Computed values

Q: What does HSE06 on r2SCAN geometries give for an O atom (bonded to 1 In and 2 Ga; 2.90 Å from the defect) (the lower in coupling of 2 such) at an O vacancy holding two H (charge 0; as two H on metals; the missing O was bonded to 2 In and 1 Ga; nearest metals Ga at 1.9 Å, Ga at 2.7 Å, In at 2.9 Å, Ga at 3.2 Å and In at 3.3 Å) in amorphous In-Ga oxide (In:Ga = 1:2) (remark: such values missed their lab check; a learned potential made the glass)?
A: The NQCC C_Q for ¹⁷O is 4.76 MHz.

Q: What does HSE06 on r2SCAN geometries give for an O atom (neighbours Zn at 1.90 Å (which has 4 O), Zn at 1.92 Å (5 O), Zn at 1.96 Å (4 O); 2.74 Å from the defect) at an O vacancy holding two H (charge 0; as two H on metals; the missing O was bonded to 1 Ga and 3 Zn; nearest metals Ga at 1.6 Å, Zn at 2.1 Å, Zn at 2.2 Å, Zn at 3.0 Å and Zn at 3.5 Å) in amorphous Ga-Zn-O with Ga:Zn = 1:5 (remark: such values missed their lab check; a learned potential made the glass; includes a lasting rearrangement of the glass)?
A: The NQCC C_Q for ¹⁷O is -4.21 MHz and the quadrupolar asymmetry is 0.64.

Q: What does LAK on r2SCAN geometries give for an O atom (bonded to 1 In and 2 Zn; 3.48 Å from the defect) at an O vacancy holding one H (charge +1; as H on metal; the missing O was bonded to 3 In; nearest metals In at 2.1 Å, In at 2.2 Å, In at 2.6 Å, Ga at 2.7 Å and Ga at 3.2 Å) in amorphous mixed oxide of indium, gallium and zinc in the atomic proportions 2:1:3 (remark: such values missed their lab check; a learned potential made the glass)?
A: The NQCC C_Q for ¹⁷O is 3.55 MHz.

Task: estimate the r²SCAN result for an O atom (bonded to 2 In and 1 Ga; 3.39 Å from the defect) at an O vacancy with one H 4.4 Å away (charge +1; as H on metal; the missing O was bonded to 1 In and 2 Ga; the metals nearest to the vacant site are Ga at 2.1 Å, Ga at 2.5 Å, In at 2.7 Å, In at 3.1 Å and Ga at 3.2 Å) in amorphous In-Ga-O with In:Ga = 2:1 (remark: such values missed their lab check; a learned potential made the glass).
Answer: NQCC C_Q for ¹⁷O 5.40 MHz and quadrupolar asymmetry 0.52